Computed values

Q: What does r2SCAN give for S at the coincidence interface of Cu(111) with Ta-terminated WC-type TaN(0001) (most stable site, one solute atom per 0.66 nm², matched at 4:3 surface cells, rotated by 30°, TaN strained by -0.6% and -0.6%) (remark: an idealized interface, with no sites tried inside the TaN)?
A: The d<sub>min</sub>(S-Cu) at the S solute is 2.16 Å, the d<sub>min</sub>(S-Ta) at the S solute is 2.35 Å, the QTAIM charge of the S solute is -1.03 e and the S solute Voronoi volume is 13.4 Å^3.